DFT results

Q: What does DFT (r2SCAN) give for Ta$_{20}$C$_{19}$ [C2/m, no. 12]?
A: The compression modulus is 326 GPa.

Task: estimate the DFT (r2SCAN) result for Ni$_{9}$Si$_{2}$As [P4/mmm, no. 123].
Answer: compression modulus 229 GPa

Task: estimate the DFT (r2SCAN) result for TaGe [P213].
Answer: compression modulus 188 GPa

Q: What does DFT (r2SCAN) give for Pd$_{4}$B [P4$_{1}$22, no. 91]?
A: The compression modulus is 168 GPa.

Task: estimate the r2SCAN+rVV10 result for Cd$_{8}$K$_{16}$Te$_{15}$ [C2, no. 5].
Answer: compression modulus 17 GPa

Task: estimate the r2SCAN+rVV10 result for ZnKN [I4/mmm, no. 139].
Answer: compression modulus 33 GPa

Q: What does DFT (r2SCAN) give for SnSeS [P3m1, no. 156]?
A: The compression modulus is 24 GPa.

Task: estimate the DFT (r2SCAN) result for In$_{2}$PtPd [Cmcm, no. 63].
Answer: compression modulus 126 GPa